{"compound": "Li2CaBr4", "space_group": "C2/m", "method": "PBEsol", "hole eff. mass (directional harmonic avg.) [m_0]": 1.028, "G_VRH [GPa]": 4.41, "Hill-averaged Young's modulus [GPa]": 11.21, "ν_VRH": 0.272}
{"compound": "TiP₂S₆", "space_group": "#146", "system": "two-dimensional structure, thickness of 2 layers", "method": "EV93", "hole eff. mass (directional harmonic avg.) [m_0]": 1.089}